Calculated properties

At the HSE06+SOC level, MgCaBaSbP (No. 36) shows an undoped electrical conductivity over relaxation time along the a axis at 600 K of 9.9e-05 ×10¹⁸ per Ω m s, an undoped electrical conductivity over relaxation time along the a axis at 900 K of 0.0085 ×10¹⁸ per Ω m s, a ratio of b-axis electrical conductivity to relaxation time at 600 K without doping of 1.5e-05 ×10¹⁸ per Ω m s, a ratio of b-axis electrical conductivity to relaxation time at 900 K without doping of 0.0012 ×10¹⁸ per Ω m s, a relaxation-time-normalized electrical conductivity of the undoped crystal parallel to the c axis at 600 K of 3.3e-05 ×10¹⁸ per Ω m s and a relaxation-time-normalized electrical conductivity of the undoped crystal parallel to the c axis at 900 K of 0.0027 ×10¹⁸ per Ω m s.
At the r2SCAN+SOC level, hole carriers in BTe (No. 166) shows a peak τ-scaled power factor σS²/τ at 300 K under the constraint abs(S) ≥ 100 μV K⁻¹ of 5.7 ×10¹⁰ W/(m K² s).
At the r²SCAN level, ZrHfSrBaO$_6$ (No. 4) (remark: without LO-TO splitting) shows a highest-frequency Γ mode without LO–TO splitting of 810 cm^-1.
According to HSE06+SOC, electrons in Ca4Sb2S (I-42d) has a highest power factor normalised by the relaxation time at 300 K of 12 ×10¹⁰ W/(m K² s), a highest power factor normalised by the relaxation time at 600 K of 29 ×10¹⁰ W/(m K² s) and a highest power factor normalised by the relaxation time at 900 K of 39 ×10¹⁰ W/(m K² s).
At the r2SCAN+rVV10 level, CrPt$_2$Se$_6$ (No. 12) (600 K) shows a phonon frequency at which cumulative κ$_{lat}$ reaches 50% of the total of 50 cm^-1 and a phonon frequency at which cumulative κ$_{lat}$ reaches 90% of the total of 94 cm^-1.
At the r2SCAN+SOC level, Bi$_2$Ge$_3$Te$_6$ (No. 160) (remark: The undoped crystal's own electrons and holes change the coefficient by 10 μV/K or more up to 10²⁰ per cm³ at 300 K, up to 10²⁰ at 600 K and up to 10²⁰ at 900 K, and the second set's often at heavier doping and lower temperature too. Those values, of which some even have their sign reversed, hang on the overlap, and on giving electrons and holes the same relaxation time. r2SCAN can close a real gap. HSE06 gives these bands no gap) shows an intrinsic carrier concentration at 300 K of 3.9e+19 per cm³, an intrinsic carrier concentration at 600 K of 1.1e+20 per cm³ and an intrinsic carrier concentration at 900 K of 2.1e+20 per cm³.
At the HSE06+SOC level, GaInCu$_2$Te$_4$ (No. 121) shows an undoped electrical conductivity over relaxation time along the a axis at 300 K of 8.7e-06 ×10¹⁸ per Ω m s, an undoped electrical conductivity over relaxation time along the a axis at 600 K of 0.011 ×10¹⁸ per Ω m s, an undoped electrical conductivity over relaxation time along the a axis at 900 K of 0.16 ×10¹⁸ per Ω m s, a relaxation-time-normalized electrical conductivity of the undoped crystal parallel to the c axis at 300 K of 8.6e-06 ×10¹⁸ per Ω m s, a relaxation-time-normalized electrical conductivity of the undoped crystal parallel to the c axis at 600 K of 0.010 ×10¹⁸ per Ω m s and a relaxation-time-normalized electrical conductivity of the undoped crystal parallel to the c axis at 900 K of 0.14 ×10¹⁸ per Ω m s.
According to r²SCAN, Sn$_2$La$_2$O$_7$ pyrochlore has an average linear thermal expansivity at T = 300 K of 7.0 ppm/°C, an average linear thermal expansion coefficient between 300 and 1000 K of 8.1 ppm/°C, an α$_L$ (full QHA, 300 K) of 7.3 ppm/°C, a Gruneisen constant at 300 K of 1.52, a rate of pressure rise with temperature at constant volume at 300 K of 3.6 MPa/K and a zero-point volume expansion of 0.59 % of volume.
At the r²SCAN level, Pd$_4$Ho$_3$Ge$_4$ (No. 71) shows a Δ$_{SC}$ (no 4f moments) of 0.33 meV, a pairing gap spread in the absence of 4f magnetic moments of 55 %, a λ$_L$ (no 4f moments) of 82 nm, a coherence length ξ neglecting 4f moments of 130 nm, a Sommerfeld constant γ including the electron-phonon factor (1 + λ) of 25 mJ/(K² mol of formula units) and a D(E$_F$) including both spins of 0.60 per eV per atom.
According to r²SCAN, InRhPr (No. 189) has a Δ$_{SC}$ (no 4f moments) of 0.33 meV, a pairing gap spread in the absence of 4f magnetic moments of 38 %, a λ$_L$ (no 4f moments) of 75 nm, a coherence length ξ neglecting 4f moments of 150 nm, a Sommerfeld constant γ including the electron-phonon factor (1 + λ) of 8.4 mJ/(K² mol of formula units) and a D(E$_F$) including both spins of 0.72 per eV per atom.
According to r2SCAN+SOC, electrons in ZnGaAlSe4 (I-4) has a Seebeck coefficient α for a doping density of 1e+18/cm³ at 600 K of -388 μV/K, a Seebeck coefficient α for a doping density of 1e+19/cm³ at 600 K of -204 μV/K and a Seebeck coefficient α for a doping density of 1e+20/cm³ at 600 K of -104 μV/K.
According to r²SCAN, Ga$_3$InN$_4$ (No. 8) has an average static dielectric constant of 10.8, an average polar phonon energy of 84 meV and a mean phonon frequency of 49 meV.
At the r²SCAN level, Ga$_2$ZnTeS$_3$ (No. 1) shows a highest polar longitudinal optical phonon frequency of 376 cm^-1.
According to r²SCAN, Rb2Sn(IO3)6 (R-3) (at 300 K) has a lattice thermal conductivity along the a axis within a single 100 nm grain of 1.1 W/(m K), a grain-interior phonon thermal conductivity parallel to b at 100 nm grain size of 1.1 W/(m K) and a κ$_L$ along c in a single 100 nm grain of 1.1 W/(m K).
According to r²SCAN, Ba2CuF6 (Cmce) has a one-dimensional r.m.s. amplitude of vibration of barium atoms at 298 K of 0.100 Å, a one-dimensional r.m.s. amplitude of vibration of copper atoms at 298 K of 0.094 Å and a one-dimensional r.m.s. amplitude of vibration of fluorine atoms at 298 K of 0.133 Å.
According to r2SCAN+SOC, Ca$_2$Ba$_2$As$_2$O (No. 139) (remark: The undoped crystal's own electrons and holes change the coefficient by 10 μV/K or more up to 10¹⁸ per cm³ at 900 K, and the second set's often at heavier doping and lower temperature too. Those values hang on the gap, and on giving electrons and holes the same relaxation time. r2SCAN usually makes a gap too narrow. HSE06 gives these bands a gap of 0.97 eV) has an electrical conductivity per relaxation time σ/τ of the undoped material at 600 K of 0.0037 ×10¹⁸ per Ω m s and an electrical conductivity per relaxation time σ/τ of the undoped material at 900 K of 0.064 ×10¹⁸ per Ω m s.
At the r²SCAN level, NbYO$_4$ (No. 12) (remark: has imaginary modes; without LO-TO splitting) shows a highest-frequency Γ mode without LO–TO splitting of 847 cm^-1. Measurements on NbYO4 (M fergusonite (monoclinic), C2/c) find a highest zone-centre phonon of 815 cm⁻¹ (powder, Raman-active modes only, Raman spectroscopy).
According to r2SCAN+rVV10, Cs2Ag2ZrTe4 (C222) (at 300 K) has a median phonon MFP for thermal transport of 20 nm, a median group velocity of heat-carrying phonons of 1.3 km s⁻¹ and a median lifetime of the phonons responsible for heat conduction of 14 ps.
According to r²SCAN, ScLuO$_3$ (No. 194) has a static ε$_r$ of 21.8.
According to r2SCAN and r2SCAN+rVV10, SnCuLa$_3$Se$_7$ (No. 173) (remark: signs depend on the cell's orientation) has an ionic Pockels tensor component r$_{51}$^ion of -0.10 pm/V, an ionic Pockels tensor component r$_{13}$^ion of 0.63 pm/V, an ionic Pockels tensor component r$_{41}$^ion of 0.13 pm/V and an ionic Pockels tensor component r$_{33}$^ion of -0.90 pm/V.
According to r²SCAN, Cd$_2$Cu$_2$Ba$_2$S$_5$ (No. 12) (remark: without LO-TO splitting) has a highest-frequency Γ mode without LO–TO splitting of 300 cm^-1.
According to r2SCAN+rVV10, Mg3CdTe4 (P-4m2) (at 300 K) has a κ$_{lat}$ of 6.0 W/(m K), a k$_L$ (no isotope scattering) of 6.1 W/(m K), a κ$_{ph}$ with boundary scattering for 100 nm grains of 2.8 W/(m K), a lattice heat diffusivity of 5.1 mm²/s, a volumetric heat capacity at constant volume of 1.17 MJ/(m³ K) and a specific-heat-weighted anharmonic phonon linewidth in percent of frequency of 1.2.
At the r2SCAN+SOC level, CB electrons in Sc$_2$S$_3$ (No. 15) shows a peak τ-scaled power factor σS²/τ at 300 K under the constraint abs(S) ≥ 100 μV K⁻¹ of 13 ×10¹⁰ W/(m K² s).
At the r2SCAN+U level, MnOF (No. 74) (600 K) shows a median phonon group velocity (heat-carrying modes, κ$_{max}$ direction) of 4.1 km s⁻¹ and a median relaxation time of heat-carrying phonons along the highest-κ direction of 2.0 ps.